Simulation summary

wurtzite AlN, carbon in an interstitial position (C_i), direction-averaged, q = -2, n_def = 1e20 cm⁻³, carrier-phonon scattering not included by r2SCAN + T-matrix and Boltzmann transport (remark: this method missed its lab check on dopants that give free carriers; the defect's scattering is probably a little low) => lattice thermal conductivity at 300 K with a boundary scattering length of 20 nm 26.3 W/mK, lattice thermal conductivity at 300 K with a boundary scattering length of 100 nm 51.6 W/mK, lattice thermal conductivity at 300 K with a boundary scattering length of 1000 nm 85.4 W/mK
the reaction BC* → B* + C* on Ru(0001) by rev-vdW-DF2 (remark: not checked against measurements) => reaction energy with each species adsorbed separately -0.14 eV
AlMe2Cl adsorbed on α-quartz SiO2(0001) with 9.7 F per nm², coverage 0.70 per nm², intact by rev-vdW-DF2//r2SCAN+rVV10 (remark: not checked against measurements; at best metastable, as a reacted form is lower in r2SCAN+rVV10) => adsorption energy referenced to half a gas-phase [AlMe2Cl]2 molecule 0.22 eV
β-Si3N4, chromium incorporated on the silicon sublattice (CrSi), charge state 0, 2 unpaired spins, defect concentration 1e20 cm⁻³ by r2SCAN + T-matrix and Boltzmann transport (remark: this method missed its lab check; leaves out scattering by the defect's spin or reorientation; this method makes the pure crystal's conductivity far too high) => average phonon-defect scattering rate at 2 THz due to force-constant changes only 0.34 ns⁻¹, average phonon-defect scattering rate at 3 THz due to force-constant changes only 4.2 ns⁻¹, average phonon-defect scattering rate at 4 THz due to force-constant changes only 7.0 ns⁻¹, average phonon-defect scattering rate at 6 THz due to force-constant changes only 56 ns⁻¹, average phonon-defect scattering rate at 8 THz due to force-constant changes only 99 ns⁻¹, average phonon-defect scattering rate at 12 THz due to force-constant changes only 82 ns⁻¹